Formula; Space group; Case; Theory; Remark; Result
Na₃CdF₆; R3; -; SevenNet-l3i5 (machine-learned potential); -; lowest optical phonon frequency at Γ (imaginary shown as negative) 112.5 1/cm
Pb₄GeTe₅; Immm; -; PBEsol; -; lowest optical phonon frequency at Γ (imaginary shown as negative) -88.64 1/cm
NbOsAs; F4̄3m; -; r2SCAN; -; "lowest optical phonon frequency at Γ (imaginary shown as negative) 197.9 1/cm; average κ_L at 300 K 29.88 W m⁻¹ K⁻¹; mean phonon thermal conductivity κ_ph at 300 K, excluding phonon-isotope scattering 30.30 W m⁻¹ K⁻¹"
Rb2AuCuSe2; C2/m; +2% uniaxial strain along [001]; r2SCAN; -; "lowest optical phonon frequency at Γ (imaginary shown as negative) 24.29 1/cm; mean electronic dielectric constant ε_∞ 4.340; long-wavelength index of refraction (isotropic average) 2.083"
CuCNTe; P6₃mc; -; PBEsol; doubtful; "lowest optical phonon frequency at Γ (imaginary shown as negative) 18.18 1/cm; average κ_L at 300 K 4.899 W m⁻¹ K⁻¹; 300 K lattice thermal conductivity (LTC) transverse to the c axis 4.115 W m⁻¹ K⁻¹; c-axis lattice thermal conductivity at 300 K 6.468 W m⁻¹ K⁻¹; mean phonon thermal conductivity κ_ph at 300 K, excluding phonon-isotope scattering 4.943 W m⁻¹ K⁻¹"
LuVO₄; Cmcm; -; r2SCAN; -; "lowest optical phonon frequency at Γ (imaginary shown as negative) 71.33 1/cm; mean electronic dielectric constant ε_∞ 3.772; long-wavelength index of refraction (isotropic average) 1.942"
PbMgSSe; C2/m; -; r2SCAN; -; "lowest optical phonon frequency at Γ (imaginary shown as negative) 47.33 1/cm; average κ_L at 300 K 1.174 W m⁻¹ K⁻¹; mean phonon thermal conductivity κ_ph at 300 K, excluding phonon-isotope scattering 1.178 W m⁻¹ K⁻¹"
Ca₃S₂Te; P3̄m1; -0.75% isotropic strain within the (0001) plane; PET-OMat-S (machine-learned potential); -; "lowest optical phonon frequency at Γ (imaginary shown as negative) 90.31 1/cm; average κ_L at 300 K 4.871 W m⁻¹ K⁻¹; 300 K lattice thermal conductivity (LTC) transverse to the c axis 5.364 W m⁻¹ K⁻¹; c-axis lattice thermal conductivity at 300 K 3.885 W m⁻¹ K⁻¹; mean phonon thermal conductivity κ_ph at 300 K, excluding phonon-isotope scattering 5.008 W m⁻¹ K⁻¹"
TiNbSnC; P3̄m1; -; PET-OMat-S (machine-learned potential); -; lowest optical phonon frequency at Γ (imaginary shown as negative) 72.72 1/cm
Cu₄HgO₅; I4/m; -; PBEsol; -; lowest optical phonon frequency at Γ (imaginary shown as negative) -43.50 1/cm
SrCoGa; P4/nmm; -; PBEsol; -; lowest optical phonon frequency at Γ (imaginary shown as negative) 84.18 1/cm
ZrCo₃B; Pm3̄m; with the lattice vectors of ZrRh₃B; HSE12s; doubtful; lowest optical phonon frequency at Γ (imaginary shown as negative) 133.6 1/cm
FeNi₃Al₄; P4/mmm; +2.4% isotropic strain within the (100) plane; r2SCAN; -; lowest optical phonon frequency at Γ (imaginary shown as negative) 120.6 1/cm
Na₂MgH₄; I4/mmm; -; PBEsol; -; "lowest optical phonon frequency at Γ (imaginary shown as negative) 99.71 1/cm; mean electronic dielectric constant ε_∞ 3.503; long-wavelength index of refraction (isotropic average) 1.872; birefringence Δn (n_e − n_o) -0.021"
Ta₃Rh; Fm3̄m; -; MACE-MPA-0 (machine-learned potential); -; lowest optical phonon frequency at Γ (imaginary shown as negative) 125.4 1/cm
AlB₃P₂Sb₂; Cmm2; pressurized to 12 GPa; r2SCAN; -; lowest optical phonon frequency at Γ (imaginary shown as negative) 100.1 1/cm
Y₃Zn₂CdIn₆; C2/m; uniaxially strained by +2% along [010], zero transverse strain; PET-OMAD-S (machine-learned potential); -; lowest optical phonon frequency at Γ (imaginary shown as negative) 29.46 1/cm
CuBiW₂O₈; P1; -0.5% isotropic strain within the (001) plane; r2SCAN; -; "lowest optical phonon frequency at Γ (imaginary shown as negative) 39.31 1/cm; mean electronic dielectric constant ε_∞ 6.041; long-wavelength index of refraction (isotropic average) 2.458"
Hf₄CO; P2/m; -; MACE-MPA-0 (machine-learned potential); -; lowest optical phonon frequency at Γ (imaginary shown as negative) 74.07 1/cm
InAl₄P₄Sb; R3m; -; LDA; -; lowest optical phonon frequency at Γ (imaginary shown as negative) 40.96 1/cm
epsilon-Fe; -; -1.5% isotropic strain within the (112̄0) plane; HSE06; -; lowest optical phonon frequency at Γ (imaginary shown as negative) 265.4 1/cm
CdAs₂; I4₁22; -4.5% biaxial strain in (110), no Poisson relaxation; HSE06; -; lowest optical phonon frequency at Γ (imaginary shown as negative) 47.25 1/cm
TaNbFe; Imma; -; PET-OMat-S (machine-learned potential); -; lowest optical phonon frequency at Γ (imaginary shown as negative) 32.15 1/cm
Ni4GaAlSn2; Pmmm; -; HSE06; -; lowest optical phonon frequency at Γ (imaginary shown as negative) 43.63 1/cm